Calculated properties

According to HSE, neutral Al on the Sc site (Al_Sc) in Al6ScTi [P4/mmm] (supercell size: 32 atoms, reference: pure elements) (remark: doubtful: it includes the strain energy of another functional's geometry) has a formation enthalpy of 2.78 eV.
At the optPBE-vdW level, a neutral Bi self-interstitial (Bi_i) in BiCuMo2O8 [P1] (supercell size: 36 atoms, reference: pure elements) (remark: doubtful: it includes the strain energy of another functional's geometry) shows a formation enthalpy of 2.68 eV.
At the GGA-PBEsol level, a neutral vacant Al site (Vac_Al) in Al2SSe2 [I4_1md] (supercell size: 30 atoms, reference: pure elements) shows a formation enthalpy of 3.43 eV.
At the GGA-PBEsol level, a neutral Ca vacancy (9-fold site) in Ca3Cu2Mn2Sb4 [P-3m1] (33-atom cell, from the pure elements) shows a formation enthalpy of 3.04 eV.
At the r²SCAN level, neutral C in an interstitial position (C_i) in Pt6RhRu [P4/mmm] (supercell size: 32 atoms, reference: pure elements) (remark: doubtful) shows a formation enthalpy of 1.64 eV.
According to DFT-LDA, a neutral vacant La site (Vac_La) in La2MgNi3Sb4 [P-4m2] (supercell size: 30 atoms, reference: pure elements) (remark: doubtful: it includes the strain energy of another functional's geometry) has a formation enthalpy of 3.56 eV.
According to r²SCAN, a neutral vacant Sr site (Vac_Sr) in F2Fe2OSe2Sr2 [I4/mmm] (supercell size: 36 atoms, reference: pure elements) (remark: doubtful: the reference from which the result counts may be unsound) has a formation enthalpy of 5.66 eV.
According to PET-OMat-S+D3(BJ) (machine-learned potential), a neutral B interstitial in Sb2Se [P-3m1] (36-atom cell, Sb-rich) has a formation enthalpy of 2.16 eV.
At the SevenNet-l3i5 (machine-learned potential) level, a neutral Zn-on-Mg antisite (site 1 of 2) in Mg2Cd3Zn3O8 [Pm] (32-atom cell, from the pure elements) shows a formation enthalpy of 2.36 eV.
At the SevenNet-l3i5 (machine-learned potential) level, a neutral vacant Y site (Vac_Y) (site 1 of 2) in AgGa12Y3 [P4/mmm] (supercell size: 32 atoms, reference: pure elements) shows a formation enthalpy of 2.25 eV.
At the GGA-PBEsol level, a neutral Ga vacancy (next to 2 As, 1 P and 1 Sb) in Ga6PAs4Sb [Pm] (24-atom cell, from the pure elements) (remark: doubtful) shows a formation enthalpy of 2.41 eV.
According to SOGGA, neutral C in an interstitial position (C_i) in In5PtZr [P4/mmm] (supercell size: 28 atoms, reference: pure elements) (remark: doubtful: it includes the strain energy of another functional's geometry) has a formation enthalpy of 2.80 eV.
According to optB88-vdW, neutral H in an interstitial position (H_i) in CuPt2Y [P4/mmm] (supercell size: 32 atoms, reference: pure elements) (remark: doubtful: it includes the strain energy of another functional's geometry) has a formation enthalpy of 0.71 eV.
According to HSE, a neutral Te self-interstitial (Te_i) in ordered Hg0.5Zn0.5Te [C222] (supercell size: 24 atoms, reference: pure elements) (remark: doubtful: it includes the strain energy of another functional's geometry) has a formation enthalpy of 2.39 eV.
At the rev-vdW-DF2 level, a neutral vacant Ni site (Vac_Ni) (site 1 of 3) in Ge4Ni3Rh [Pm] (supercell size: 32 atoms, reference: pure elements) (remark: doubtful: it includes the strain energy of another functional's geometry) shows a formation enthalpy of 1.26 eV.
At the HSE level, a neutral vacant Al site (Vac_Al) (site 4 of 6) in ordered In0.25Al0.75As0.375Sb0.625 [R3m] (supercell size: 48 atoms, reference: pure elements) (remark: doubtful: it includes the strain energy of another functional's geometry) shows a formation enthalpy of 4.48 eV.
According to r²SCAN, neutral Cu on the Zn site (Cu_Zn) (next to 4 Ir and 8 Zn) in CuIr2Zn5 [I4/mmm] (supercell size: 32 atoms, reference: pure elements) has a formation enthalpy of -0.02 eV.
At the MS-PBEl level, neutral C in an interstitial position (C_i) in BaGaInMg2 [I4mm] (supercell size: 25 atoms, reference: pure elements) (remark: doubtful: it includes the strain energy of another functional's geometry) shows a formation enthalpy of 2.03 eV.
According to r2SCAN+D3(BJ)-ATM, a neutral vacant Y site (Vac_Y) in Al2Ga3Y [P-3m1] (supercell size: 36 atoms, reference: pure elements) (remark: doubtful: it includes the strain energy of another functional's geometry) has a formation enthalpy of 3.90 eV.
According to TM, a neutral Pd-on-Mg antisite in Mg2TiPd9 [P4/mmm] (48-atom cell, from the pure elements) (remark: doubtful: it includes the strain energy of another functional's geometry) has a formation enthalpy of 1.54 eV.
According to DFT-LDA, a neutral vacant Te site (Vac_Te) in PbTe2 [Pa-3] (24-atom supercell, Pb-rich conditions) has a formation enthalpy of 0.68 eV.
At the r²SCAN level, a neutral Sb-on-Al antisite (site 3 of 3) in In2Al3As3Sb2 [Imm2] (50-atom cell, from the pure elements) shows a formation enthalpy of 2.31 eV.
At the HSE level, a neutral vacant P site (Vac_P) (site 1 of 6) in GaIn2P3 [Cm] (supercell size: 36 atoms, reference: pure elements) (remark: doubtful: it includes the strain energy of another functional's geometry) shows a formation enthalpy of 3.39 eV.
At the r2SCAN+D3(BJ)-ATM level, a neutral vacant S site (Vac_S) in Hf4N2SZn [P-6m2] (supercell size: 32 atoms, reference: pure elements) shows a formation enthalpy of 4.12 eV.